Simulation summary

ZnPbTe2 in P-4m2 by HSE -> minimum optical phonon frequency ω_min at the Γ point (imaginary modes negative) -26.25 1/cm